PBEsol ΔSCF on r2SCAN+rVV10 geometries run on (-111)-oriented monoclinic HfO2 with a hydroxylated surface holding 2.3 terminal OH, 2.3 bridged OH and 2.3 H2O per square nanometre, surface Hf atom (bonded to 6 O, and to Cl of the adsorbate; 2.0 Å below the adsorbate-free surface's top heavy atom) beside intact adsorbed SiMe3Cl, coverage = 0.76/nm2 (remark: its lab check passed, but had no case like this; its calibration, in a metal, may not carry over; less sure for a transition metal in a compound) finished: Hf 4f7/2 binding energy (referenced to the vacuum level of the adsorbate-free surface, calibrated to one measured line) = 20.80 eV